Computed values

We ran DFT (r2SCAN) on Ta₄Nb₃Rh (P4/mmm) and found that its tantalum 5d density of states at the Fermi energy per eV per tantalum atom is 0.83, its niobium 4d density of states at the Fermi energy per eV per niobium atom is 0.98 and its rhodium 4d density of states at the Fermi energy per eV per rhodium atom is 0.53.